compound  symmetry  case  method  PBEsol decomposition energy ΔE$_{decomp}$ (compound minus competing-phase mixture) [meV per atom]
Y$_2$RuZn$_3$  R-3m  compare: mixture  PBEsol against the same mixture  -4
K$_8$Li$_8$Cd$_3$S$_{11}$  I-4m2  compare: mixture  PBEsol against the same mixture  37
BiCuOTe  P4/nmm  compare: mixture  PBEsol against the same mixture  27
MgCoIO$_6$  P312  compare: mixture  PBEsol against the same mixture  -43
Li$_3$PO$_2$F$_4$  Ama2  compare: mixture  PBEsol against the same mixture  53
LaBiSb$_4$  P2$_1$/m  compare: mixture  PBEsol against the same mixture  23
CuMnF$_4$  I4/mcm  compare: mixture  PBEsol against the same mixture  -5
NiMnAl2O6  R3  compare: mixture  PBEsol against the same mixture  44
LiBaF$_3$  Pm-3m  compare: mixture  PBEsol against the same mixture  1
Zr$_2$AlN MAX phase  -  compare: mixture  PBEsol against the same mixture  22
LaRh3B2  P6/mmm  compare: mixture  PBEsol against the same mixture  -6
Mg$_2$TiO$_3$(TeO$_3$)  P-3  compare: mixture  PBEsol against the same mixture  35
sudburyite (PdSb)  -  compare: mixture  PBEsol against the same mixture  -33
SrCd$_2$Si$_2$  I4/mmm  compare: mixture  PBEsol against the same mixture  23
Mn$_{11}$SiO$_{24}$  P2  compare: mixture  PBEsol against the same mixture  23
LaOsI  P-3m1  compare: mixture  PBEsol against the same mixture  75